The F_O defect in In2MnO4 in I41/amd (sublattice concentration 1/16) was studied in DFT (PBE), where its calculated gap between the highest occupied and lowest unoccupied levels equals 0.000 eV. The N_O defect (site 2 of 3) in thortveitite-type indium disilicate (14.3% N substitution) was studied in HSE06@PBE, where its calculated gap between the highest occupied and lowest unoccupied levels equals 2.219 eV, its M_tot per cell equals 1 μ_B and its maximum local spin moment equals 0.264 μ_B. The Hg_Ga defect (site 1 of 4) in Ga6AsSb5 in Pmm2 (sublattice concentration 1/12) was studied in DFT-LDA, where its calculated gap between the highest occupied and lowest unoccupied levels equals 0.000 eV. The Mn_Ru defect in marcasite-type ruthenium diphosphide in Pnnm (sublattice concentration 1/8) was studied in DFT (PBEsol), where its calculated gap between the highest occupied and lowest unoccupied levels equals 0.027 eV. Within DFT (PBE), the neutral V_Sn defect (site 2 of 3) in Sn3Ge6Si in Cm (30-atom host supercell) is found to have a calculated gap between the highest occupied and lowest unoccupied levels of 0.000 eV. The neutral V_Se defect (next to 3 Mo) in MoWSe4 in P-6m2 (24-atom host supercell) was studied in DFT-LDA, where its calculated gap between the highest occupied and lowest unoccupied levels equals 0.169 eV. N substituting for S (site 3 of 5) in Cd4HgS5 in Cm (1 in 15) was studied in DFT (PBE), where its calculated gap between the highest occupied and lowest unoccupied levels equals 0.000 eV. Within r2SCAN meta-GGA, the Ni_Pt defect in half-Heusler yttrium platinum bismuthide (sublattice concentration 1/8) is found to have a calculated gap between the highest occupied and lowest unoccupied levels of 0.000 eV. Within DFT (PBEsol), the Hg_Ga defect in AlGaB2N4 in P3m1 (sublattice concentration 1/4) is found to have a calculated gap between the highest occupied and lowest unoccupied levels of 0.000 eV. Within HSE03, a neutral Si vacancy in Zn2SiO4 in I-42d (28-atom cell) is found to have a calculated gap between the highest occupied and lowest unoccupied levels of 2.387 eV, a M_tot per cell of 4 μ_B and a maximum local spin moment of 0.776 μ_B. Within rev-vdW-DF2, the Fe_Mo defect in MoWS2Se2 in P-6m2 (25% Fe substitution) is found to have a calculated gap between the highest occupied and lowest unoccupied levels of 0.000 eV. The neutral V_C defect (next to 1 Ga and 3 Nb) in NbGaC2 in P63mc (32-atom host supercell) was studied in HSE03 (remark: doubtful: the step to a band edge, which was taken from another method's bands, may not hold here), where its calculated gap between the highest occupied and lowest unoccupied levels equals 0.000 eV.